Simulation summary

Compound & Symmetry & Case & Method & Remark & Result \\
\hline
Ca$_{2}$PdAu & Cmmm, orthorhombic & - & HSEsol & - & density of states within about 0.4 eV of the Fermi level 0.375 states/eV per atom \\
CoPSe & Pca21 & S substituting for P, 1 in 8 & HSE06 & - & computed widest gap near the Fermi level 1.431 eV; computed gap between filled and empty levels 0.000 eV \\
Mg$_{2}$Si$_{2}$PAs$_{3}$ & C2, monoclinic & Se$_\text{P}$, on 1 of 4 sublattice sites & r²SCAN & - & lattice constant a 12.28 Å; lattice constant b 5.835 Å; lattice constant c 5.886 Å; mean distance from the doped site to its 4 nearest neighbours 2.568 Å; change in volume per atom 1.165 % \\
Na$_{2}$InRhO$_{4}$ & P2/m, monoclinic & Pb$_\text{Na}$ (site 1 of 2), on 1 of 8 sublattice sites & N12 & doubtful: it includes the strain energy of another functional's geometry & substitution energy 3.08 eV \\